{"formula": "W(110) (clean surface)", "case": "reaction TaCl5 → TaCl4* + Cl* at a full inhibitor layer of butanethiol (bound by BuSH → C4H9* + S* + ½ H2; 2.7 per nm²), 1.48 nm² cell, gas at 10 Pa", "xc": "transition-state theory on optB88-vdW//r²SCAN+rVV10", "remark": "not checked against measurements; from a constrained structure, not a true saddle; other bonds change too; the inhibitors move aside, over an unknown barrier; the product can fall back, so it assumes a further step that takes 1 s; the top may be a constrained point on the way into the layer; with estimated vibrations", "log10 of the net rate per site in s⁻¹, ignoring competing reactions (250 °C)": -3.1, "log10 of the net rate per site in s⁻¹, ignoring competing reactions (400 °C)": -5.6, "log10 of the net rate per site in s⁻¹, ignoring competing reactions (550 °C)": -7.1}
{"formula": "amorphous HfO2 with 6.7 OH per nm²", "case": "reaction C5H7O2* + H* → Hacac at a full inhibitor layer of acetylacetone (enol) (bound by Hacac + OH* → C5H7O2* + H2O; 3.3 per nm²), 1.19 nm² cell", "xc": "transition-state theory on ωB97M-V//r²SCAN+rVV10", "remark": "r2SCAN+rVV10 missed its lab check on layers' densities and losses; one patch of a glass that a learned potential made; the loss may only thin the layer", "log10 of the net rate per site in s⁻¹, ignoring competing reactions (150 °C)": -14.7, "log10 of the net rate per site in s⁻¹, ignoring competing reactions (250 °C)": -8.2, "log10 of the net rate per site in s⁻¹, ignoring competing reactions (350 °C)": -3.8, "log10 of the net rate per site in s⁻¹, ignoring competing reactions (450 °C)": -0.6}